{"compound": "triclinic C1 F1 N5 O3 S5", "space_group": "P-1", "method": "r²SCAN+rVV10", "per-atom electron population of the occupied C(2p) states": 1.7, "occupied C 2p band centre relative to the VBM [eV]": -6.44, "per-atom electron population of the occupied N(2p) states": 3.6, "occupied N 2p band centre relative to the VBM [eV]": -3.99, "per-atom electron population of the occupied S(3p) states": 2.6, "occupied S 3p band centre relative to the VBM [eV]": -4.53}
{"compound": "orthorhombic Ba3 In4 Pd4", "space_group": "Immm", "method": "r²SCAN", "per-atom electron population of the occupied In(5p) states": 2.3, "centre of gravity of the occupied In 5p states with respect to the Fermi energy [eV]": -2.35}